Calculated properties

According to r2SCAN, the (311̄) surface plane of Fe₂TiO₅ (iron(III) titanate) (#15) has a surface formation energy of 1.17 J m-2.

According to r2SCAN, the (01-11) surface of Au2ZnAl2 (P-3m1) has a surface formation energy of 0.85 J m-2.

According to r2SCAN, the PuRuB₄ (021) surface (#65) has a surface formation energy of 2.61 J m-2.

According to r2SCAN+rVV10, the (100) surface plane of Cd(H₂PO₂)₂ (cadmium phosphinate) (#15) has a surface formation energy of 0.12 J m-2.

According to r2SCAN, the Fe₂MnAl (112) surface (#139) has a surface formation energy of 1.90 J m-2.

According to r2SCAN, the Ti₄Al₃ (112̄0) surface (#191) has a surface formation energy of 2.02 J m-2.

At the r2SCAN level, the CuCdAlTe₃ (110) surface (#20) shows a surface formation energy of 0.39 J m-2.

According to r2SCAN, the (331) surface of SnGeO4 (Cmmm) has a surface formation energy of 1.40 J m-2.

According to r2SCAN+rVV10, the CaSc₂Te₄ (001) surface (#12) has a surface formation energy of 0.45 J m-2.

At the r2SCAN level, the Mo₂MnB₂ (111) surface (#127) shows a surface formation energy of 3.38 J m-2.

At the r2SCAN level, the Y₅GeS₄ (001) surface (#87) shows a surface formation energy of 0.71 J m-2.

According to r2SCAN+rVV10, the In₃AlSb₄ (100) surface (#215) has a surface formation energy of 0.71 J m-2.

At the r2SCAN+rVV10 level, the CuCdAuSiTe₄ (102) surface (#82) shows a surface formation energy of 0.40 J m-2.

At the r2SCAN level, the (211) surface of HoFeCo (Imma) shows a surface formation energy of 1.68 J m-2.

At the r2SCAN+rVV10 level, the Pd₇InGa₂ (103) surface (#139) shows a surface formation energy of 1.67 J m-2.

At the r2SCAN+rVV10 level, the TlHClF (121) surface (#46) shows a surface formation energy of 0.28 J m-2.

According to r2SCAN, the Be₂GeSiAs₄ (116) surface (#82) has a surface formation energy of 1.07 J m-2.

According to r2SCAN, the Co₇ZnN₂ (111) surface (#225) has a surface formation energy of 1.99 J m-2.

At the r2SCAN level, the RbY(SeO₃)₂ (101) surface (#62) shows a surface formation energy of 0.32 J m-2.

According to r2SCAN, the Zr₂Co (310) surface (#140) has a surface formation energy of 1.90 J m-2.

According to r2SCAN, the (001) surface of Hf4O (Cmce) has a surface formation energy of 2.00 J m-2.

At the r2SCAN+rVV10 level, the Ag₂HgGeTe₃S (201̄) surface (#8) shows a surface formation energy of 0.41 J m-2.

At the r2SCAN+rVV10 level, the Pt₇InSb₂ (116) surface (#139) shows a surface formation energy of 1.51 J m-2.

According to r2SCAN+rVV10, the glaserite tripotassium sodium disulfate (101̄0) surface has a surface formation energy of 0.54 J m-2.

According to r2SCAN+rVV10, the Ba₃Sb₂S₇ (010) surface (#15) has a surface formation energy of 0.40 J m-2.

According to r2SCAN, the Pd₄Au₃ (001) surface (#71) has a surface formation energy of 1.46 J m-2.

At the r2SCAN level, the ZnAlBS₄ (101) surface (#82) (remark: may be polar) shows a surface formation energy of 0.63 J m-2.

At the r2SCAN level, the Ti₃Mo₃B₄ (100) surface (#38) shows a surface formation energy of 3.50 J m-2.

According to r2SCAN+rVV10, the ScNi₄In (100) surface (#216) (no spin) has a surface formation energy of 2.19 J m-2.

According to r2SCAN, the (001) surface of Na3GaS3 (P21/c) has a surface formation energy of 0.33 J m-2.

At the r2SCAN level, the (111) surface of Hf6Os7Al16 (Fm-3m) shows a surface formation energy of 2.00 J m-2.

At the r2SCAN level, the Ca₃MgO (210) surface (#221) shows a surface formation energy of 0.73 J m-2.